We ran r²SCAN on Sr2AgAuP2 [P-6m2] and found that its states at the Fermi level per eV per atom of its element (Sr 4d) is 0.003, its states at the Fermi level per eV per atom of its element (Ag 4d) is 0.004, its states at the Fermi level per eV per atom of its element (Au 5d) is 0.008 and its states at the Fermi level per eV per atom of its element (P 3p) is 0.021. When tetragonal KBaPaO4 [#107] is calculated with r²SCAN, the nearest neighbours (Pa–O) is 2.08 Å, the nearest neighbours (Ba–O) is 2.54 Å and the nearest neighbours (K–O) is 2.63 Å. We ran r2SCAN+rVV10 on monoclinic C16H12CoN2O4 [#9] and found that its magnetisation is 0.095 T. When orthorhombic RbTmZnTe3 [#63] is calculated with r2SCAN+rVV10 (remark: 4f levels left out), the energy above hull is 0.0 meV/atom, the density is 5.87 g/cm³ and the formation energy with spin-orbit coupling is -1.253 eV/atom. We ran r²SCAN on tetragonal YMn2Al2C [#123] and found that its formation energy is -0.3 eV/atom. When orthorhombic FeNi14Zn [#38] is calculated with r²SCAN, the mean Bader basin volume (Fe) is 10.2 Å³, the mean Bader basin volume (Ni) is 10.8 Å³ and the mean Bader basin volume (Zn) is 10.4 Å³. We ran r²SCAN on monoclinic Sc4V2Al3C3 [#15] and found that its formation energy is -0.6 eV/atom. When K2AcNpS4 [P2/m] is calculated with r2SCAN+rVV10, the hole mass (along b) is 1.9 m_e and the hole mass (along [101]) is 2.8 m_e. We ran r2SCAN+rVV10 on triclinic C20H20MnN6O10 [#2] and found that its mean spins with what they induce (Mn) is 5 μB. When monoclinic SbBO3 [#14] is calculated with r2SCAN+rVV10, the electron density of states mass is 1.0 m_e, the effective density of conduction states at 300 K is 2.5e+19 per cm³, the distance to the next conduction band is 1.04 eV, the hole mass is 1.8 m_e, the hole density of states mass is 1.9 m_e and the effective density of valence states at 300 K is 6.7e+19 per cm³. When NaYZrS4 [P2/m] is calculated with r²SCAN, the r2SCAN gap without the coupling is 1.46 eV. When W2RhB2 [Immm] is calculated with r²SCAN, the interband ε2 (3 eV) is 18 and the interband ε2 (5 eV) is 12. When La12Cu5Ga [Immm] is calculated with r²SCAN, the states at the Fermi level per eV per atom of its element (La 5d) is 1.42, the states at the Fermi level per eV per atom of its element (La 4f) is 0.15, the states at the Fermi level per eV per atom of its element (Cu 3d) is 0.13, the states at the Fermi level per eV per atom of its element (Ga 4s) is 0.055 and the states at the Fermi level per eV per atom of its element (Ga 4p) is 0.45. We ran r²SCAN on cubic Au4InSn12 [#204] and found that its interband ε2 (0.5 eV) is 109, its interband ε2 (0.75 eV) is 75, its interband ε2 (1 eV) is 64, its interband ε2 (1.25 eV) is 59, its interband ε2 (1.5 eV) is 44 and its interband ε2 (2 eV) is 33. We ran r²SCAN on rhombohedral La3Pt7B2 [#166] and found that its electrons per atom (filled shells, La 5d) is 2.1, its band centre from the Fermi level (filled shells, La 5d) is -3.38 eV, its electrons per atom (filled shells, La 4f) is 0.2, its band centre from the Fermi level (filled shells, La 4f) is -2.64 eV, its electrons per atom (filled shells, Pt 5d) is 8.8 and its band centre from the Fermi level (filled shells, Pt 5d) is -4.10 eV. When orthorhombic SrCrU2N5 [#71] is calculated with HSE, the computed least direct gap is 1.69 eV.